Calculated properties

Crystal & Case & Functional & Remark & ¹⁷O quadrupolar coupling constant C_Q [MHz] \\
\hline
amorphous InGaZnO4 (cooled at 3 K/ps) & O atom (bonded to 4 In; to 4 In and 1 Zn without the defect; 2.63 Å from the defect) at an O vacancy holding two H (charge 0; as two H on metals; the missing O was bonded to 2 In and 1 Ga; nearest metals Ga at 1.9 Å, In at 2.0 Å, In at 2.5 Å, Zn at 3.1 Å and Ga at 3.4 Å) & LAK on r2SCAN geometries & such values missed their lab check; a learned potential made the glass & 2.84 \\